First-principles data

At the HSE06 hybrid DFT level, La2MgMoO6 (space group P21/c) shows a high-frequency dielectric constant of 4.60, a refraction index of 2.14, an optical anisotropy Δn of 0.024, a R (below E_g) of 0.132 and an electronic polarizability volume of 16.6 Å³ per formula unit.

According to r2SCAN meta-GGA, alpha-B2O3 (at 600 K) has a force from third-order IFCs as % of that from second-order IFCs at classical thermal displacements of 17, a four-phonon percentage of the total scattering rate of heat-carrying phonons of 21 and a percentage contribution of tunneling to thermal conductivity of 17.

At the r2SCAN meta-GGA level, YGeF7 (space group P21/c) shows an rms displacement of F along the a axis at 298 K of 0.107 Å, a square root of the b-axis mean-square displacement of F at 298 K of 0.111 Å and a u_rms of F along c at 298 K of 0.106 Å.

According to HSE06 + spin-orbit coupling, conduction electrons in Zn2GeSiP4 (space group I-4) has a Seebeck coefficient S at T = 600 K and doping concentration 1e+18 cm⁻³ of -566 uV/K, a Seebeck coefficient S at T = 600 K and doping concentration 1e+19 cm⁻³ of -370 uV/K, a Seebeck coefficient S at T = 600 K and doping concentration 1e+20 cm⁻³ of -191 uV/K and a Seebeck coefficient S at T = 600 K and doping concentration 1e+21 cm⁻³ of -85 uV/K.